DFT results

SrV2O6 [C2/c], (001) surface, 8.4 Å film
functional: DFT-HSE06
calculated smallest direct gap: 4.344 eV

tetragonal Ca₂Ag₅Zn₂ [P4/mmm, tetragonal], cadmium incorporated on the zinc sublattice, sublattice concentration 1/8
functional: DFT-r2SCAN
a-axis lattice constant: 4.356 Å
c: 9.684 Å
mean dopant–neighbour distance over the 5 closest atoms: 2.710 Å
lattice volume change on a per-atom basis: 1.291 %

trigonal ordered Ga₀.₈₇₅Al₀.₁₂₅Se₀.₆₂₅S₀.₃₇₅ [P3m1, trigonal], germanium incorporated on the gallium sublattice (site 4 of 7), sublattice concentration 1/21
functional: vdW-DF-C09
remark: doubtful: it includes the strain energy of another functional's geometry
substitution energy E_sub: 1.70 eV

orthorhombic Hf₂Ti₂Mn₃Ir [Pmmm, orthorhombic]
functional: DFT (LDA)
magnetization M: 0.07 μB per atom